Task: estimate the HISS result for an O vacancy in the interfacial region between Al$_{2}$O$_{3}$ and the As-terminated GaAs(001) substrate (2.2 Å into the amorphous Al2O3 from interface 1, the upper As-terminated (001) face of GaAs against Al2O3, total charge +1, reaction: H in the O vacancy → the vacancy + H on a nearby anion) (remark: one path at one site in one model; an end point may not be fully relaxed; not checked against measurements).
Answer: energy of reaction (final minus initial state) 1.76 eV

Task: estimate the r²SCAN result for an O atom (bonded to 3 Ga; to 4 Ga without the defect; 2.69 Å from the defect) at interstitial H (charge +1; as a hydroxyl; nearest metals Ga at 2.4 Å, Ga at 2.6 Å, Zn at 2.6 Å, Ga at 2.6 Å and Zn at 3.2 Å) in amorphous Ga-Zn oxide (Ga:Zn = 2:1) (remark: not checked against measurements; a learned potential made the glass; without the cell's charged background, about 0.2 eV higher per unit of positive charge; with the core hole its sign may differ).
Answer: O 1s XPS binding energy shift (initial-state approximation) referenced to the mean of all O sites in the defect-free film 0.11 eV and O 1s BE shift (initial state only, same atom, defective minus pristine) -0.11 eV

Q: What does r²SCAN give for an Ir atom inserted into amorphous Ta$_{3}$N$_{5}$ (charge +1, Fermi level at mid-gap, mean over cells' lowest sites) (remark: not checked against measurements; a learned potential made the glass)?
A: The solution energy with bulk iridium as the reference state is 0.35 eV and the E$_{sol}$ vs. isolated Ir atom is -6.75 eV.

Task: estimate the rev-vdW-DF2//r²SCAN+rVV10 result for the etch step *GaF2 + HF(g) → *GaF2-F + H (on 1 As), where F is shared with Ga (HF splitting its H-F bond; once the site has reacted with 2 HF) on GaAs(110) (clean surface) (1.35 nm² cell) (remark: not checked against measurements).
Answer: energy change on adsorption of the intact reactant (negative if bound) -0.61 eV and energy of the product state with respect to the non-interacting reactants -0.64 eV

Task: estimate the r²SCAN on r²SCAN+rVV10 geometries result for a surface Ti atom (bonded to 5 O, and to O of the adsorbate; 1.5 Å below the adsorbate-free surface's top heavy atom) beside the adsorbed product of the step O-Ti(OMe)3* + H2O → O-Ti(OH)(OMe)2* + MeOH (earlier: Ti(OMe)4 monomer binds at O-H and loses OMe as MeOH) on hydroxylated anatase TiO2(001), with 4.7 terminal OH per nm² (coverage 0.78 per nm²) (remark: the real surface's full reconstruction is left out; the product may have lower forms).
Answer: ground-state Bader charge of Ti 2.34 e and Bader charge on core-ionised Ti, counting the hole's positive charge 2.12 e

Q: What does HSE06 on r²SCAN geometries give for an O atom (neighbours Ga at 1.82 Å (which has 3 O), Ga at 1.87 Å (4 O), In at 2.38 Å (5 O); 2.36 Å from the defect) at an O vacancy holding one H (charge +1; as H on metal; the missing O was bonded to 1 In and 2 Ga; nearest metals Ga at 1.9 Å, In at 2.1 Å, Ga at 2.4 Å, Zn at 2.8 Å and In at 3.6 Å) in amorphous In-Ga-Zn oxide (In:Ga:Zn = 1:2:1) (remark: such values missed their lab check; a learned potential made the glass)?
A: The ¹⁷O C_Q is 7.05 MHz and the asymmetry parameter of the nuclear quadrupole interaction is 0.25.

Task: estimate the r²SCAN+rVV10 result for the band of the N-Si stretch of Si bonded to three C and N (mixed with the Ti-N stretch of N bonded to Si and five Ti; motion of the slab's own bonds; one mode per cell) at the reacting site after the step SiMe3Cl → SiMe3* + Cl* on bare TiN(100) (1.2 nm² cell) (remark: such values missed their lab check in r2SCAN+rVV10; the product may have lower forms).
Answer: harmonic vibrational wavenumber ν̃ 754 1/cm

Q: What does DD-r²SCAN give for V$_\text{C}$–Ge$_\text{Si}$ in 4H-SiC (on the hexagonal site of Si and the quasi-cubic site of C, net spin 1 μB at charge +1 and 0 μB at charge 0) (remark: a lower electronic state was found; such barriers missed their lab check, and real ones can be far lower)?
A: The electron capture barrier from Marcus theory (initial charge state +1) is 0.29 eV, the E$_{b}$,p (classical, CC diagram, q = 0 before capture) is 0.76 eV and the non-radiative hole-capture barrier by Marcus theory, starting from charge state 0 is 0.58 eV.